freestanding HfO₂ membrane with (011) faces and 8 cation layers, derived from the polar oIII polymorph (Pca2_1), polar axis c, in-plane lattice relaxed, with areas as cut, with 1 × (OH⁻ added on the positive face and H⁺ added on the negative face) per 37 Å² cell by r2SCAN+rVV10 (remark: not checked against measurements) -> cation layer 7–8 spacing change vs. bulk (layer 1 at the positive polar face) -8.8 %